Q: What does r2SCAN give for a Ga atom (bonded to 4 O; 3.55 Å from the defect) at an O vacancy (charge 0; the missing O was bonded to 2 In and 2 Zn; nearest metals In at 1.6 Å, In at 1.9 Å, Zn at 2.4 Å, Zn at 3.1 Å and Ga at 3.6 Å) in low-density amorphous InGaZnO4 (5.53 g/cm³) (remark: such values missed their lab check; a learned potential made the glass)?
A: The ⁷¹Ga C_Q is -17.7 MHz and the EFG asymmetry parameter η is 0.78.

Q: What does r2SCAN give for a Ga atom (bonded to 6 O at 1.90 to 2.09 Å) (the higher in coupling of 2 such) in non-crystalline Ga2O3 (non-defective cell, melt-quench realization 1) (remark: such values missed their lab check; a learned potential made the glass)?
A: The ⁷¹Ga C_Q is 7.8 MHz and the EFG asymmetry parameter η is 0.55.